Computed values

Crystal; Symmetry; Theory; Net magnetic moment [μB per atom]
Rb2VBr2I4; I4/mmm; PBEsol+SOC; 0.12